Calculated properties

When a surface Ir atom (bonded to 9 Ir, and to Hf of the adsorbate; level with the adsorbate-free surface's top heavy atom) beside intact adsorbed HfCl4 on adsorbate-free Ir (111) facet (0.98 nm⁻² coverage) is calculated with r2SCAN+rVV10, the smallest bond length d(Ir–Ir) is 2.65 Å, the largest bonded Ir–Ir distance is 2.84 Å and the d(Ir–Hf_ads) is 2.54 Å.